[r2SCAN] SrZn2As2 (space group P-3m1): CBM effective mass = 0.17 m_e
[r2SCAN+rVV10] RbSnCl3 (space group P2_1/c): D_calc = 3.36 g/cm³, decomposition energy (negative if stable) = -3 meV/atom, cohesion energy = 3.34 eV per atom
[r2SCAN+rVV10] ZnP2S3 (space group P-1): magnetization M = 0.0 Bohr magnetons per atom
[LDA] Tm2Zn17 (space group R-3m), compare: elements (remark: 4f levels left out): DFT-LDA bandgap Eg = 0.00 eV
[r2SCAN] CuIn4 (space group Im-3m): magnetization M = 0.0 Bohr magnetons per atom
[r2SCAN, of the electrons alone, at long wavelengths] AlTaO4 (space group C2/m): birefringence = 0.087, index of refraction (n) = 1.910
[HSE06] Cs6Ca5In4Cl20 (space group P1): calculated energy gap = 4.4 eV
[r2SCAN] ThCoAsN (space group P4/nmm): formation energy from the elements = -1.2 eV per atom
[PBEsol] YCBr (space group C2/m), wavelength: 633, thickness: 10: a* = 15, CIELAB yellow-blue coordinate b* = 7, chroma = 16, flat-surface solar absorptance = 55 %, visible light transmittance of a film 10 nm thick = 90 %, bandwidth of hyperbolic dispersion = 1.93 eV
[r2SCAN+rVV10] K2PdBr6 (space group I4/m): cell volume per atom = 29 Å³/atom
[PBEsol] ordered PdIn0.5Al0.5 (space group Fm-3m): D_calc = 9.39 g/cm³, density of states at the Fermi level = 0.32 per eV per atom
[r2SCAN] PrPd2Ag7(113) surface (space group P4/mmm): surface energy = 1.1 J/m^2
[HSE06+D3] LiGeAs (space group R3m): formation energy from the elements = -0.3 eV per atom
[r2SCAN+rVV10] Y4Ni2RuI2 (space group P-3m1): calculated energy gap = 0.0 eV
[r2SCAN+rVV10] CaZnPCl (space group P6_3mc) (remark: without LO-TO splitting): top zone-centre optical mode = 316 cm⁻¹
[r2SCAN, harmonic] LuRh2Ge2 (space group I4/mmm), element: Lu: minimum optical phonon frequency at q = 0 (r2SCAN, imaginary given as negative) = 85 cm⁻¹, highest Γ-point phonon frequency without LO-TO splitting (r2SCAN) = 293 cm⁻¹, lowest wavenumber of the cell-doubling phonons calculated with r2SCAN (negative if imaginary) = 60 cm⁻¹, largest imaginary phonon frequency (r2SCAN, given as negative, 0 if none) = 0 cm⁻¹, maximum phonon frequency (r2SCAN) = 298 cm⁻¹, first moment of the normalized r2SCAN phonon density of states = 163 cm⁻¹